Task: estimate the r2SCAN+rVV10 with HSE06 band edges result for Mo vacancy in WMo3Se8 in P-6m2 (site 2h at 1/3 2/3 0.25, in the growth that favours it most) (remark: further charges may be stable).
Answer: formation energy with Fermi level at valence band top (charge 0) 3.79 eV, formation energy with Fermi level at valence band top (charge -1) 4.19 eV and formation energy with Fermi level at valence band top (charge -2) 5.11 eV

Q: What does r2SCAN with HSE06 band edges give for the C_Sn defect in Sr2Sn in Pnma (under the most favorable growth conditions for the defect)?
A: The formation energy with Fermi level in mid gap is 2.38 eV.

Task: estimate the HSE06 result for the Si_Mg defect in MgCdSi2As4 in I-4.
Answer: transition level above valence band (+2/+1) 1.03 eV, transition level below conduction band (+2/+1) 0.86 eV, transition level above valence band (+1/0) 1.24 eV and transition level below conduction band (+1/0) 0.65 eV

Q: What does r2SCAN+rVV10 give for Sc3Te4 in R3m?
A: The exfoliation energy is 18.4 meV/Å², the exfoliation energy is 39 meV/atom, the layer states at Fermi level is 0.36 per eV per atom, the layer step in vacuum level is 0.17 eV and the layer thickness between outermost nuclei is 10.29 Å.

Task: estimate the r2SCAN result for the (001) surface of YMg2Pd in Cmcm (ending in Mg over YPd).
Answer: outer atoms move out from slab middle (Mg) -0.09 Å

Task: estimate the r2SCAN+rVV10 with HSE06 band edges result for the Sr_Ag defect in AgBi2Se3Cl in P2_1/m (under the most favorable growth conditions for the defect).
Answer: formation energy with Fermi level in mid gap 1.57 eV

Task: estimate the PBE0 result for C on Al's site next to Ga on Al's site in α-Al2O3 in R-3c.
Answer: transition level above valence band (+3/+2) 0.62 eV and transition level above valence band (+2/+1) 1.03 eV

Q: What does r2SCAN give for Ca2Rh5B4(010) in Fmmm (top layer half a plane of Ca2Rh, then 2 B)?
A: The outer atoms move out from slab middle (Ca) is -0.15 Å and the outer atoms move out from slab middle (Rh) is -0.07 Å.

Task: estimate the r2SCAN+rVV10 with HSE06 band edges result for interstitial I in RbMgAsI6 in P312 (in equilibrium with the phases into which the crystal would decompose).
Answer: formation energy with Fermi level at valence band top (charge +1) -0.73 eV, formation energy with Fermi level at valence band top (charge 0) 0.92 eV and formation energy with Fermi level at valence band top (charge -1) 2.59 eV

Task: estimate the r2SCAN with HSE06 band edges result for the F_O defect in Pr5Si2O8(SeO3)3F in P-1 (2i site at (0.35, 0.69, 0.32), under the growth conditions most favorable for the defect) (remark: further charges may be stable).
Answer: formation energy with Fermi level at valence band top (charge +1) -1.48 eV

Task: estimate the r2SCAN with HSE06 band edges result for the Y_Sr defect in SrLaGaO4 in I4mm (remark: further charges may be stable).
Answer: transition level above valence band (+1/0) 4.77 eV and transition level below conduction band (+1/0) 0.01 eV

Task: estimate the r2SCAN with HSE06 band edges result for the v_Sr defect in SrSnV2O8 in C2/c (under the most favorable growth conditions for the defect) (remark: further charges may be stable).
Answer: formation energy with Fermi level at valence band top (charge +2) 2.59 eV, formation energy with Fermi level at valence band top (charge 0) 4.33 eV, formation energy with Fermi level at valence band top (charge -1) 5.77 eV and formation energy with Fermi level at valence band top (charge -2) 7.40 eV

Task: estimate the r2SCAN with HSE06 band edges result for the F_O defect in K2UO4 in I4/mmm (4e (0, 0, 0.15), under optimal growth conditions for forming this defect).
Answer: formation energy with Fermi level at valence band top (charge +1) -1.85 eV and formation energy with Fermi level at valence band top (charge 0) 0.51 eV

Task: estimate the r2SCAN result for Ni7PtSi8(001) in P-1 (top layer Ni4Si4, then Ni3PtSi4).
Answer: outer atoms move out from slab middle (Si) -0.08 Å and outer atoms move out from slab middle (Ni) -0.17 Å

Q: What does r2SCAN with HSE06 band edges give for the V_H defect in pectolite (NaCa2Si3O8(OH))?
A: The zero phonon line (electron capture at charge 0) is 4.90 eV, the relaxation energy (electron capture at charge 0) is 1.33 eV, the mean phonon energy (electron capture at charge 0) is 84 meV, the lower bound on the Huang Rhys factor (electron capture at charge 0) is 15.7, the classical barrier to nonradiative capture (electron capture at charge 0) is 2.41 eV and the emission peak if radiative (electron capture at charge 0) is 3.58 eV.

Task: estimate the r2SCAN+rVV10 result for ZnMoTeO6 in P2_12_12.
Answer: layer electron affinity 4.77 eV, layer thickness between outermost nuclei 7.55 Å, layer spacing in the crystal 8.81 Å and shortest contact between layers 2.84 Å